DFT results

Li2Fe3Te2O12 [R-3] | r2SCAN+U | total magnetic moment per atom: 0.00 μB per atom
KCuAsO4 [Cc] | r2SCAN meta-GGA | total magnetic moment per atom: 0.14 μB per atom
KNa2BO3 [Pmmn] | GGA-PBE | total magnetic moment per atom: 0.00 μB per atom
Mn2CoGe2 [P-6m2] | r2SCAN meta-GGA | total magnetic moment per atom: 0.00 μB per atom
Zr2TiRu3As3 [Amm2] | r2SCAN meta-GGA | total magnetic moment per atom: 0.00 μB per atom
Sc2V7O10 [P1] | r2SCAN+U | total magnetic moment per atom: 0.00 μB per atom
Ba3BiN [P63/mmc] | r2SCAN+rVV10 | total magnetic moment per atom: 0.00 μB per atom
CaAl2Se4 [I422] | r2SCAN+rVV10 | total magnetic moment per atom: 0.00 μB per atom
Cs2CdHfO4 [P2/m] | r2SCAN meta-GGA | total magnetic moment per atom: 0.00 μB per atom
TlCdO2Cl [P21/m] | HSE06 hybrid DFT | total magnetic moment per atom: 0.00 μB per atom
3R-AgAlO2 | r2SCAN meta-GGA | total magnetic moment per atom: 0.00 μB per atom
RhPd2H5 [I-4m2] | r2SCAN meta-GGA | total magnetic moment per atom: 0.00 μB per atom
Rb2LiLuF6 [Fm-3m] | r2SCAN0 | total magnetic moment per atom: 0.00 μB per atom
UCo3C [Pm-3m] | r2SCAN meta-GGA | total magnetic moment per atom: 0.25 μB per atom
GdC3 [Immm] | r2SCAN meta-GGA (remark: the magnetic order is undecided) | total magnetic moment per atom: 0.00 μB per atom
ordered Cd0.5Zn0.5Cl2 [Pc] | r2SCAN+rVV10 | total magnetic moment per atom: 0.00 μB per atom
K2NaLaSb2 [P-4m2] | r2SCAN meta-GGA | total magnetic moment per atom: 0.00 μB per atom
LuYF6 [P-6m2] | r2SCAN meta-GGA | total magnetic moment per atom: 0.00 μB per atom
CsScSe2 [P63/mmc] | r2SCANh | total magnetic moment per atom: 0.00 μB per atom
ThMnCo4 [P63mc] | r2SCAN meta-GGA | total magnetic moment per atom: 1.65 μB per atom
cubic Pb2LuTaO6 | r2SCAN meta-GGA | total magnetic moment per atom: 0.00 μB per atom
Na3Te [Pm-3m] | GGA-PBE | total magnetic moment per atom: 0.00 μB per atom
SrMnO2 [P63mc] | r2SCAN meta-GGA | total magnetic moment per atom: 0.00 μB per atom
Sc3SbTe3 [P21/m] | r2SCAN meta-GGA | total magnetic moment per atom: 0.00 μB per atom
ordered Rb0.5K0.5O [P-62m] | r2SCAN meta-GGA | total magnetic moment per atom: 0.00 μB per atom
NaInI4 [F222] | GGA-PBE | total magnetic moment per atom: 0.00 μB per atom
Li2NiSb [F-43m] | GGA-PBE | total magnetic moment per atom: 0.00 μB per atom
NbNi2Be3 [Pmn21] | r2SCAN meta-GGA | total magnetic moment per atom: 0.12 μB per atom
Li5Fe2O7 [Cc] | r2SCAN+U | total magnetic moment per atom: 0.00 μB per atom
Rb2Pt3S4 [Fddd] | r2SCAN meta-GGA | total magnetic moment per atom: 0.00 μB per atom
Sr2BiI [R-3m] | r2SCAN meta-GGA | total magnetic moment per atom: 0.00 μB per atom
DyRh3C [Pm-3m] | r2SCAN meta-GGA (remark: 4f moments left out) | total magnetic moment per atom: 0.00 μB per atom